| crystal | space group | functional | atomic volume [Å3/atom] |
|---|---|---|---|
| BaSrCa2F8 | P2/m | GGA-PBE | 16 |